Calculated properties

Task: estimate the r2SCAN+rVV10 result for Tl2AgI3 in No. 148.
Answer: gap slope with pressure -49.6 meV/GPa, computed gap slope with log volume 1.10 eV, computed least direct gap slope with log volume 0.42 eV and hydrostatic bulk modulus 22.2 GPa

Task: estimate the r2SCAN+U result for Sr5Mn3O12F in No. 176.
Answer: gap slope with pressure 6.4 meV/GPa, computed gap slope with log volume -0.50 eV, computed least direct gap slope with log volume -0.48 eV, log moment slope with log volume 0.13 and hydrostatic bulk modulus 77.3 GPa

Task: estimate the r²SCAN result for Ca2Bi2O2Se3 in No. 12.
Answer: gap slope with pressure -117 meV/GPa, computed gap slope with log volume 4.78 eV, computed least direct gap slope with log volume 1.18 eV and hydrostatic bulk modulus 40.7 GPa

Q: What does r2SCAN+rVV10 give for Rb2NiAs2 in No. 63?
A: The gap slope with pressure is 21.2 meV/GPa, the computed gap slope with log volume is -0.51 eV, the computed least direct gap slope with log volume is -0.61 eV and the hydrostatic bulk modulus is 24.3 GPa.

Task: estimate the r2SCAN+rVV10 result for Rb3Mg2Cl7 in No. 139.
Answer: gap slope with pressure 162 meV/GPa, computed gap slope with log volume -4.85 eV, computed least direct gap slope with log volume -4.96 eV and hydrostatic bulk modulus 30.0 GPa

Q: What does r2SCAN+rVV10 give for RbAg3HfS4 in No. 215?
A: The gap slope with pressure is 28.9 meV/GPa, the computed gap slope with log volume is -1.06 eV, the computed least direct gap slope with log volume is -0.22 eV and the hydrostatic bulk modulus is 36.6 GPa.

Q: What does r²SCAN give for K2Pt(NO2)4Cl2 in P21/c?
A: The gap slope with pressure is -59.3 meV/GPa, the computed gap slope with log volume is 0.88 eV, the computed least direct gap slope with log volume is 0.88 eV and the hydrostatic bulk modulus is 14.8 GPa.

Task: estimate the r2SCAN+rVV10 result for YSb3S6 in P21/m.
Answer: gap slope with pressure -77.4 meV/GPa, computed gap slope with log volume 2.44 eV, computed least direct gap slope with log volume 2.26 eV and hydrostatic bulk modulus 31.5 GPa

Q: What does r2SCAN+rVV10 give for C10H24Cl4CuN4S2 in No. 2?
A: The gap slope with pressure is -7.3 meV/GPa, the computed gap slope with log volume is 0.10 eV, the computed least direct gap slope with log volume is 0.12 eV and the hydrostatic bulk modulus is 13.9 GPa.

Task: estimate the r2SCAN+rVV10 result for CsErS2 in No. 194 (remark: 4f levels left out).
Answer: gap slope with pressure -38.7 meV/GPa, computed gap slope with log volume 1.91 eV and hydrostatic bulk modulus 49.4 GPa

Task: estimate the r²SCAN result for barium metasilicate (BaSiO3) in No. 15.
Answer: gap slope with pressure 67.5 meV/GPa, computed gap slope with log volume -4.52 eV, computed least direct gap slope with log volume -4.62 eV and hydrostatic bulk modulus 67.0 GPa

Q: What does r2SCAN+rVV10 give for C8H12Br2O in No. 2?
A: The gap slope with pressure is -16.1 meV/GPa, the computed gap slope with log volume is 0.19 eV, the computed least direct gap slope with log volume is 0.09 eV and the hydrostatic bulk modulus is 12.1 GPa.

Task: estimate the r²SCAN result for BiIr2O6 in No. 162.
Answer: gap slope with pressure -28.5 meV/GPa, computed gap slope with log volume 3.83 eV, log moment slope with log volume 0.89 and hydrostatic bulk modulus 134 GPa

Q: What does r2SCAN+rVV10 give for AgAlTeS in I212121?
A: The gap slope with pressure is 3.9 meV/GPa, the computed gap slope with log volume is -0.21 eV, the computed least direct gap slope with log volume is -1.59 eV and the hydrostatic bulk modulus is 53.8 GPa.

Q: What does r²SCAN give for BaBiIO6 in No. 149?
A: The gap slope with pressure is 22.6 meV/GPa, the computed gap slope with log volume is -1.41 eV, the computed least direct gap slope with log volume is -1.41 eV and the hydrostatic bulk modulus is 62.4 GPa.

Q: What does r2SCAN+rVV10 give for C7H7ClCuNO2 in No. 14?
A: The gap slope with pressure is 30.9 meV/GPa, the computed gap slope with log volume is -0.52 eV, the computed least direct gap slope with log volume is -1.07 eV and the hydrostatic bulk modulus is 16.7 GPa.